Simulation summary

1. diamond (carbon), Mg–vacancy pair (Mg$_{\mathrm{C}}$–V$_{\mathrm{C}}$), charge -1, spin 3/2, about C2h symmetry, nucleus: C with 4 C at 1.53 to 1.55 Å, 2.41 Å from the atom with the most spin, mean of 4 alike, the higher in isotropic coupling's size of 2 such: PBEsol on HSE06 geometries (remark: the ground state is unsure; not a gapped ground state in this method) ¹³C Fermi contact term a 6.52 MHz, b(¹³C) (where A∥ = a + 2b) 1.17 MHz, Voronoi spin population of the atom 0.026 electrons